Calculations on amorphous indium gallium zinc oxide (In:Ga:Zn = 5:1:6 in atomic ratio) with interstitial oxygen (charge -2, as an oxide ion, with O bonded to Ga at 1.88 Å, Ga at 1.98 Å, Zn at 1.99 Å) with r²SCAN (remark: a learned potential made the glass) yield a highest harmonic wavenumber of the defect's atoms, with the host held of 562 cm-1 and a Bader charge of that O of -1.31 e.
Calculations on Cl interstitial in amorphous Ga-Zn-O (Ga:Zn = 2:1) (charge -1, as a chloride ion, with Cl bonded to Zn at 2.25 Å, Ga at 2.55 Å) with r²SCAN (remark: a learned potential made the glass) yield a highest harmonic wavenumber of the defect's atoms, with the host held of 291 cm-1 and a Bader charge of that Cl of -0.67 e.
With r²SCAN, we obtain for O interstitial defect in a low-density amorphous InGaZnO4 network (4.75 g cm⁻³) (charge -2, as an oxide ion, with O bonded to Ga at 1.86 Å, In at 2.12 Å, In at 2.12 Å) (remark: a learned potential made the glass) a highest harmonic wavenumber of the defect's atoms, with the host held of 632 cm-1 and a Bader charge of that O of -1.31 e.